Simulation summary

We ran hybrid DFT (HSE06) on the S_O defect in MgO in Fm3̄m, cubic (in its lowest form at each charge) (remark: the supercell may bias an open shell's anisotropy; a charge isn't stable at this strain; not checked against measurements) and found that its transition level above the valence band top at +2% biaxial strain in the (001) plane in the most favourable orientation (+1/0) is 0.566 eV. When gaseous BBrI (name: bromoiodoboron) is calculated with B2GP-PLYP-D3(BJ)//ωB97X-D3(BJ) (remark: not checked against measurements), the vertical ionization energy is 8.03 eV, the vertical electron affinity is 0.84 eV, the adiabatic electron affinity is 1.64 eV and the anion vertical detachment energy is 2.49 eV.